Calculated properties

formula & system & functional & remark & result \\
\hline
AsH$_3$ on the siloxane-terminated α-quartz SiO$_2$(0001) surface & coverage 0.70 per nm², intact & rev-vdW-DF2//r2SCAN+rVV10 & not checked against measurements & adsorption energy (negative if bound) -0.17 eV \\
Si(100)-(2×1) with one NH$_2$ and one H on each dimer (NH$_2$ all on the same side of the row) and adsorbed MoO$_2$Cl$_2$ & coverage 0.85 per nm², intact & RPBE-D3//r2SCAN+rVV10 & not checked against measurements; at best metastable, as a reacted form is lower in r2SCAN+rVV10 & adsorption energy (negative if bound) -1.02 eV \\
AlMe3 adsorbed on amorphous Al2O3 with 7.2 OH per nm² & coverage 0.90 per nm², intact & rev-vdW-DF2//r2SCAN+rVV10 & not checked against measurements; one small patch, and a learned potential made the glass; counts from the monomer, though the vapour can be largely dimers; the surface is metastable, as it has a lower form; at best metastable, as a reacted form is lower in r2SCAN+rVV10; a bond of the surface opens & adsorption energy (negative if bound) -1.60 eV \\
TMI on a clean Mo(110) surface & coverage 0.89 per nm², intact & r2SCAN+rVV10 & this method missed its lab check; partly dissociated, with a bond stretched by over 18%; at best metastable, as a reacted form is lower in r2SCAN+rVV10 & adsorption energy (negative if bound) -2.11 eV \\
atomic Cl adsorbed on Sc/Si-terminated ScSi(010) (axes c < a < b) & - & r2SCAN+rVV10//rev-vdW-DF2 & the same calculation in rev-vdW-DF2 missed its lab check; the program warned about an electronic state & adsorption energy E$_{ads}$ (negative = bound) -4.96 eV; formation energy relative to HCl(g) and H$_2$(g) -2.69 eV \\
MgCp2 adsorbed on amorphous HfO2 with 6.7 OH per nm² & coverage 0.84 per nm², intact & rev-vdW-DF2//r2SCAN+rVV10 & not checked against measurements; partly dissociated, with a bond stretched by over 18%; one small patch, and a learned potential made the glass & adsorption energy (negative if bound) -1.40 eV \\
SiH2F2 adsorbed on Si-terminated IrSi(011) (axes b < a < c) & - & rev-vdW-DF2 & this method missed its lab check; some starts fell apart, so it may be short-lived & adsorption energy E$_{ads}$ (negative = bound) -0.27 eV; formation energy (gas-phase references: HF, SiH$_4$, H$_2$) -2.75 eV \\
H2 adsorbed on Rh(211) & - & r2SCAN+rVV10//rev-vdW-DF2 & the same calculation in rev-vdW-DF2 missed its lab check; the slab's lower magnetic state isn't used & adsorption energy E$_{ads}$ (negative = bound) -0.75 eV \\
HF adsorbed on TiN(111) terminated by a complete O layer on the sites of the next N layer & coverage 1.08 per nm², intact & r2SCAN+rVV10 & not checked against measurements; an idealized termination & adsorption energy (negative if bound) -0.22 eV \\
CH3Br adsorbed on Si-terminated TiSi(210) (axes b < c < a) & - & rev-vdW-DF2 & this method missed its lab check & adsorption energy E$_{ads}$ (negative = bound) -0.80 eV; formation energy (gas-phase references: CH$_4$, HBr, H$_2$) -0.04 eV \\
PhSH adsorbed on β-Si3N4(0001) with 6.0 F and 6.0 NH per nm² & coverage 0.67 per nm², intact & ωB97M-V//r2SCAN+rVV10 & not checked against measurements & adsorption energy (negative if bound) -0.58 eV \\
Ru(EtCp)2 adsorbed on Co(0001), with a full layer of H in fcc hollows & coverage 1.19 per nm², intact & vdW-DF2 & not checked against measurements; a dense layer's value rather than a lone molecule's & adsorption energy (negative if bound) -0.92 eV \\
CH$_3$CCH_ads on ruthenium (10$\bar{1}$1) & - & optB88-vdW//rev-vdW-DF2 & the same calculation in rev-vdW-DF2 missed its lab check & adsorption energy E$_{ads}$ (negative = bound) -3.14 eV; formation energy relative to CH$_4$(g) and H$_2$(g) 1.63 eV \\
N2H4 adsorbed on bare W(110) & coverage 0.88 per nm², intact & RPBE & the same calculation in r2SCAN+rVV10 missed its lab check & adsorption energy (negative if bound) -1.06 eV \\
GaMe3 adsorbed on bare bixbyite In2O3(111) & coverage 0.56 per nm², intact & ωB97M-V//r2SCAN+rVV10 & not checked against measurements; at best metastable, as a reacted form is lower in r2SCAN+rVV10 & adsorption energy (negative if bound) -1.62 eV \\
AlMe2(OiPr) adsorbed on fluorinated β-Ga2O3(010), with 2.9 terminal F and 8.7 bridging F per nm² & coverage 0.73 per nm², intact & RPBE-D3//r2SCAN+rVV10 & not checked against measurements; counts from the monomer, though the vapour can be largely dimers; the surface is metastable, as it has a lower form; at best metastable, as a reacted form is lower in r2SCAN+rVV10; a bond of the surface opens & adsorption energy (negative if bound) -2.44 eV \\